{"compound": "TmPdSn", "space_group": "P-62m", "method": "r²SCAN", "vibrational free energy (50 K) [meV/atom]": 20, "vibrational free energy (100 K) [meV/atom]": 14, "vibrational free energy (200 K) [meV/atom]": -13, "vibrational free energy (298 K) [meV/atom]": -51, "vibrational free energy (600 K) [meV/atom]": -213, "vibrational free energy (1000 K) [meV/atom]": -487}